First-principles data

crystal & symmetry & theory & remark & result \\
\hline
holmium niobium oxide Ho$_{3}$NbO$_{7}$ & No. 2 & r²SCAN shifted to the HSE06 gap & 4f levels left out & threshold energy for direct absorption of 1 per micrometer 4.71 eV; calculated blueshift of the absorption onset from the bandgap 0.28 eV; threshold energy for direct absorption of 10 per micrometer 5.06 eV; direct absorption coefficient at 589 nm 0.00 per μm; theoretical maximum power conversion efficiency of a 0.5 μm thick solar cell from direct absorption 0.0 % \\
YHfRu$_{2}$ intermetallic & No. 225 & r2SCAN & - & average atomic basin volume of yttrium from Bader analysis 13.2 Å3; average atomic basin volume of hafnium from Bader analysis 14.1 Å3; average atomic basin volume of ruthenium from Bader analysis 22.4 Å3 \\
cesium copper chromium sulfide Cs$_{2}$CuCrS$_{4}$ & No. 15 & HSE06 & - & calculated direct gap E$_{g}$^dir 1.44 eV \\
Li$_{2}$IBr & No. 156 & r²SCAN+rVV10 & - & EFG V$_{zz}$ (I) 4.81 ×10²¹ V/m²; asymmetry parameter η of the I EFG tensor 0.00; unsigned quadrupole coupling constant (QCC) of I 80.1 MHz; highest pure quadrupole resonance frequency of iodine 24.0 MHz; EFG V$_{zz}$ (Br) -2.91 ×10²¹ V/m²; asymmetry parameter η of the Br EFG tensor 0.00 \\
rubidium lithium uranium bromide RbLiUBr$_{6}$ & No. 163 & r²SCAN+U & - & hole effective density of states (Nv) at 300 K 1e+21 cm⁻³; valence-band separation E$_{v1}$ − E$_{v2}$ within the VBM spin channel 0.00 eV; E$_{VBM}$ − E$_{VBM}$(opposite spin) 0.84 eV \\
rubidium lead copper fluoride RbPbCuF$_{6}$ & No. 74 & r2SCAN & - & average electron effective mass 5.10 m_e \\
Th$_{5}$Sn$_{3}$ intermetallic & No. 193 & r2SCAN & - & unscreened Drude plasma energy 2.82 eV; smallest eigenvalue of the unscreened plasma frequency tensor 2.31 eV; energy of the lowest-lying plasmon 14.37 eV; plasmonic quality factor −ε$_{1}$/ε$_{2}$ at 633 nm 0.07; total solar absorptance of an opaque surface 42 %; VLT (10 nm film) 21 % \\
barium bismuth zinc oxide Ba$_{2}$BiZnO$_{6}$ & No. 225 & r2SCAN & - & number of 5p electrons per barium atom in filled states 5.9; DOS-weighted average of E − E$_{F}$ over occupied Ba 5p states -10.22 eV; number of 6s electrons per bismuth atom in filled states 0.9; DOS-weighted average of E − E$_{F}$ over occupied Bi 6s states -8.77 eV; number of 6p electrons per bismuth atom in filled states 1.1; DOS-weighted average of E − E$_{F}$ over occupied Bi 6p states -3.84 eV \\